At the r2SCAN+rVV10 level, hexafluoroacetylacetone (enol) adsorbed on bare C54-TiSi2(001) (molecularly adsorbed at 0.64 per nm²) (remark: the thin slab distorts; the surface is metastable, as it has a lower form) shows an adsorption-induced deformation energy of the surface of 0.36 eV, a deformation energy of the adsorbate of 4.21 eV, an interaction energy of adsorbate and substrate frozen in their adsorbed geometries of -7.92 eV and an E_ads,nl (nonlocal dispersion part of the adsorption energy) of -0.59 eV.

According to r2SCAN+rVV10, CO2 over fluorinated m-HfO2(001) (7.6 F_br per nm²) (molecularly adsorbed at 0.95 per nm²) (remark: one of several forms of this termination; the surface is metastable, as it has a lower form) has an adsorption-induced deformation energy of the surface of 0.10 eV, a deformation energy of the adsorbate of 0.02 eV, an interaction energy of adsorbate and substrate frozen in their adsorbed geometries of -0.73 eV, an E_ads,nl (nonlocal dispersion part of the adsorption energy) of -0.18 eV, a change in zero-point energy upon adsorption of 0.03 eV and a top harmonic vibrational wavenumber of the adsorbate of 2420 cm^-1.

At the r2SCAN+rVV10 level, SiH2(NHtBu)2 adsorbed on hydroxylated hexagonal La2O3(0001), with 10.0 OH per nm² (molecularly adsorbed at 0.83 per nm²) (remark: one of several forms of this termination; the surface is metastable, as it has a lower form; a bond of the surface opens) shows an adsorption-induced deformation energy of the surface of 1.55 eV, a deformation energy of the adsorbate of 2.11 eV, an interaction energy of adsorbate and substrate frozen in their adsorbed geometries of -4.88 eV and an E_ads,nl (nonlocal dispersion part of the adsorption energy) of -0.74 eV.

According to r2SCAN+rVV10, AlCl3 on the Si(100)-(2×1):H surface, one H on every dimer atom (molecularly adsorbed at 0.85 per nm²) has an adsorption-induced deformation energy of the surface of 0.11 eV, a deformation energy of the adsorbate of 0.19 eV, an interaction energy of adsorbate and substrate frozen in their adsorbed geometries of -1.04 eV, an E_ads,nl (nonlocal dispersion part of the adsorption energy) of -0.31 eV, a change in zero-point energy upon adsorption of 0.02 eV and a top harmonic vibrational wavenumber of the adsorbate of 588 cm^-1.

At the r2SCAN+rVV10 level, atomic F adsorbed on fluorinated α-Al2O3(0001), with 5.1 terminal F and 5.1 bridging F per nm² (surface concentration 0.73E14 cm-2) (remark: a bond of the surface opens) shows an adsorption-induced deformation energy of the surface of 2.09 eV, an interaction energy of adsorbate and substrate frozen in their adsorbed geometries of -3.48 eV, an E_ads,nl (nonlocal dispersion part of the adsorption energy) of -0.08 eV, a change in zero-point energy upon adsorption of 0.06 eV and a top harmonic vibrational wavenumber of the adsorbate of 771 cm^-1.

According to r2SCAN+rVV10, O* on β-Si3N4(0001) covered with 6.0 OH and 6.0 NH per nm² (surface concentration 0.67E14 cm-2) (remark: the surface is metastable, as it has a lower form; a bond of the surface opens) has an adsorption-induced deformation energy of the surface of 2.93 eV, an interaction energy of adsorbate and substrate frozen in their adsorbed geometries of -5.33 eV, an E_ads,nl (nonlocal dispersion part of the adsorption energy) of -0.10 eV, a change in zero-point energy upon adsorption of 0.11 eV and a top harmonic vibrational wavenumber of the adsorbate of 1072 cm^-1.

At the r2SCAN+rVV10 level, CF2 on θ = 0.25 ML O (hcp hollows, 2×2) on Ru(0001) (molecularly adsorbed at 0.99 per nm²) (remark: a lower site may have been missed; at best metastable, as a reacted form is lower in r2SCAN+rVV10) shows an adsorption-induced deformation energy of the surface of 0.16 eV, a deformation energy of the adsorbate of 0.23 eV, an interaction energy of adsorbate and substrate frozen in their adsorbed geometries of -3.22 eV, an E_ads,nl (nonlocal dispersion part of the adsorption energy) of -0.27 eV, a change in zero-point energy upon adsorption of 0.07 eV and a top harmonic vibrational wavenumber of the adsorbate of 1114 cm^-1.

At the r2SCAN+rVV10 level, H2O2 on Ir(111) precovered with 0.25 ML O in fcc sites, (2×2) cell (molecularly adsorbed at 0.98 per nm²) (remark: at best metastable, as a reacted form is lower in r2SCAN+rVV10) shows an adsorption-induced deformation energy of the surface of 0.06 eV, a deformation energy of the adsorbate of 0.02 eV, an interaction energy of adsorbate and substrate frozen in their adsorbed geometries of -1.09 eV, an E_ads,nl (nonlocal dispersion part of the adsorption energy) of -0.24 eV, a change in zero-point energy upon adsorption of 0.06 eV and a top harmonic vibrational wavenumber of the adsorbate of 3597 cm^-1.

According to r2SCAN+rVV10, H2O adsorbate on 4H-SiC(0001) with a complete Si–H termination layer (molecularly adsorbed at 1.02 per nm²) has an adsorption-induced deformation energy of the surface of 0.00 eV, a deformation energy of the adsorbate of 0.00 eV, an interaction energy of adsorbate and substrate frozen in their adsorbed geometries of -0.10 eV, an E_ads,nl (nonlocal dispersion part of the adsorption energy) of -0.06 eV, a change in zero-point energy upon adsorption of 0.02 eV and a top harmonic vibrational wavenumber of the adsorbate of 3884 cm^-1.

According to r2SCAN+rVV10, EtCOOH adsorbed on amorphous SiO2 with 4.1 F per nm² (molecularly adsorbed at 0.69 per nm²) (remark: one small patch, and a learned potential made the glass; the surface is metastable, as it has a lower form) has an adsorption-induced deformation energy of the surface of 0.09 eV, a deformation energy of the adsorbate of 0.03 eV, an interaction energy of adsorbate and substrate frozen in their adsorbed geometries of -0.85 eV and an E_ads,nl (nonlocal dispersion part of the adsorption energy) of -0.46 eV.

At the r2SCAN+rVV10 level, RuCp2 adsorbed on bare Rh(111) (molecularly adsorbed at 1.01 per nm²) (remark: partly dissociated, with a bond stretched by over 18%; at best metastable, as a reacted form is lower in r2SCAN+rVV10) shows an adsorption-induced deformation energy of the surface of 0.27 eV, a deformation energy of the adsorbate of 5.42 eV, an interaction energy of adsorbate and substrate frozen in their adsorbed geometries of -7.72 eV and an E_ads,nl (nonlocal dispersion part of the adsorption energy) of -1.13 eV.

At the r2SCAN+rVV10 level, SiMe3(NMe2) adsorbed on bare β-Mo2N(001) (molecularly adsorbed at 0.69 per nm²) (remark: the surface is metastable, as it has a lower form) shows an adsorption-induced deformation energy of the surface of 0.15 eV, a deformation energy of the adsorbate of 0.34 eV, an interaction energy of adsorbate and substrate frozen in their adsorbed geometries of -2.12 eV and an E_ads,nl (nonlocal dispersion part of the adsorption energy) of -0.76 eV.